When GeAlAsSe [P4/mmm, #123] is calculated with PBE, the DOS within ~0.2 eV of E_F is 0.245 states/eV per atom.
We ran LDA on a (100) slab of indium metal (In) (≈8 Å thick, In → Ag substitution at the outermost In sites) (remark: doubtful) and found that its DOS within ~0.2 eV of E_F is 0.498 states/eV per atom.
When the (10-11) surface of Fe3Ni2 [R-3m] (9.9 Å film) is calculated with WC, the DOS within ~0.2 eV of E_F is 1.176 states/eV per atom, the spin polarization near the Fermi level is -72.70 % and the largest single-site spin moment (m_max) is 2.959 μB.
When the (1 1 0) facet of beta-lithium aluminide (4.5 Å thick film) is calculated with PBE (remark: doubtful), the DOS within ~0.2 eV of E_F is 0.325 states/eV per atom.
We ran r2SCAN on the (1 1 0) facet of neodymium hexaboride (NdB₆) [Pm3̄m, #221] (5.8 Å thick film) and found that its DOS within ~0.2 eV of E_F is 0.394 states/eV per atom, its spin polarization near the Fermi level is 60.38 % and its largest single-site spin moment (m_max) is 3.298 μB.
We ran r2SCAN on the (1 0 1) facet of PtCuAl₄ [P4/mmm, #123] (13.4 Å thick film) and found that its DOS within ~0.2 eV of E_F is 0.378 states/eV per atom.
We ran PBEsol on a two-dimensional crystal of B₂CTe [R3m, #160] (2 layers thick) and found that its DOS within ~0.2 eV of E_F is 0.219 states/eV per atom.
We ran PBE on PdNiBi2 [P-3m1] and found that its DOS within ~0.2 eV of E_F is 0.607 states/eV per atom and its avg. Fermi velocity v_F is 6.420 10⁵ m/s.
We ran r2SCAN+D3(BJ) on the (0 0 1) facet of rocksalt germanium carbide (19.5 Å thick film) and found that its DOS within ~0.2 eV of E_F is 0.359 states/eV per atom.
We ran LDA on the (0 1 0) facet of Al₂AsSb [Cm, #8] (10.6 Å thick film) and found that its DOS within ~0.2 eV of E_F is 0.449 states/eV per atom.
When the (112̄0) facet of HfTaN₂ [P6̄m2, #187] (7.6 Å thick film) is calculated with PBE, the DOS within ~0.2 eV of E_F is 0.540 states/eV per atom.
When a (110) slab of cobalt monoaluminide (CoAl) (≈10 Å thick, Al → Ga substitution at the outermost Al sites) is calculated with PBE, the DOS within ~0.2 eV of E_F is 0.595 states/eV per atom, the spin polarization near the Fermi level is -3.92 % and the largest single-site spin moment (m_max) is 0.139 μB.
We ran PBEsol on the (0 1 0) facet of Si₅C₃ [Cm, #8] (8.0 Å thick film) (remark: doubtful: the cells may differ in a second way, such as a distortion that only some of them made, so their differences needn't come from the stated change) and found that its DOS within ~0.2 eV of E_F is 0.096 states/eV per atom.
We ran PBE on TaP4 [P4/mmm] and found that its DOS within ~0.2 eV of E_F is 0.401 states/eV per atom.
When the (1 0 0) facet of VWMoSi₆ [Fmm2, #42] (4.5 Å thick film) is calculated with PBE, the DOS within ~0.2 eV of E_F is 0.725 states/eV per atom.
When a sheet of VS2 [P-3m1] (2 layers) is calculated with PBE+D3(BJ), the DOS within ~0.2 eV of E_F is 0.707 states/eV per atom.
We ran r2SCAN on a (111) film of Mo (about 10 Å thick, with Nb for the outermost Mo) and found that its DOS within ~0.2 eV of E_F is 0.918 states/eV per atom.
When the (1 1 0) facet of RuNiGaAl [P4mm, #99] (6.3 Å thick film) is calculated with PBE, the DOS within ~0.2 eV of E_F is 0.527 states/eV per atom.
When the (1 1 0) facet of antifluorite dimagnesium stannide [Fm3̄m, #225] (7.1 Å thick film) is calculated with PBE+D3(BJ), the DOS within ~0.2 eV of E_F is 0.253 states/eV per atom.
When SnGeSe4 [P2/m] is calculated with optB86b-vdW (remark: doubtful), the DOS within ~0.2 eV of E_F is 0.154 states/eV per atom.
When the (110) surface of W2MoGe2Si4 [Imm2] (9.3 Å film) is calculated with r2SCAN, the DOS within ~0.2 eV of E_F is 0.439 states/eV per atom.
When the (1 1 1) facet of simple cubic germanium (4.6 Å thick film) is calculated with WC (remark: doubtful), the DOS within ~0.2 eV of E_F is 0.431 states/eV per atom.
We ran PBEsol on the (0 0 1) facet of orthorhombic nickel monogermanide [Pnma, #62] (8.6 Å thick film) and found that its DOS within ~0.2 eV of E_F is 0.493 states/eV per atom.
We ran PBE on the (1 1 0) facet of CuAu-type NiPt (9.6 Å thick film) and found that its DOS within ~0.2 eV of E_F is 1.592 states/eV per atom, its spin polarization near the Fermi level is -55.62 % and its largest single-site spin moment (m_max) is 0.824 μB.
When CoNiCu [Imm2] is calculated with PBE, the DOS within ~0.2 eV of E_F is 1.180 states/eV per atom, the avg. Fermi velocity v_F is 2.360 10⁵ m/s, the spin polarization near the Fermi level is -73.09 % and the largest single-site spin moment (m_max) is 1.789 μB.
We ran PW91 on the (1 1 0) facet of FeCoB [Fmmm, #69] (7.1 Å thick film) and found that its DOS within ~0.2 eV of E_F is 0.744 states/eV per atom, its spin polarization near the Fermi level is -32.24 % and its largest single-site spin moment (m_max) is 2.631 μB.
When the (0 1 0) facet of PtPdGe₂ [P2₁/m, #11] (7.3 Å thick film) is calculated with PW91, the DOS within ~0.2 eV of E_F is 0.392 states/eV per atom.
When Rh₃Si₂ [P3̄m1, #164] is calculated with revPBE, the DOS within ~0.2 eV of E_F is 0.247 states/eV per atom.
We ran PBE+rVV10L on a (101̄0) slab of InSc₂N₃ (film thickness ~11 Å, {211}-oriented with respect to the parent cubic axes, Sb in place of the outermost N) and found that its DOS within ~0.2 eV of E_F is 0.296 states/eV per atom.
We ran LDA on the (1 0 0) facet of ZrTiSi₂ [Pmn2₁, #31] (7.4 Å thick film) and found that its DOS within ~0.2 eV of E_F is 0.630 states/eV per atom.
When a two-dimensional crystal of TaMoS₄ [Cm, #8] (2 layers thick) is calculated with PBE+D3(BJ), the DOS within ~0.2 eV of E_F is 0.446 states/eV per atom.
We ran PBEsol on TiRuAgAl [F-43m] and found that its DOS within ~0.2 eV of E_F is 0.750 states/eV per atom and its avg. Fermi velocity v_F is 3.654 10⁵ m/s.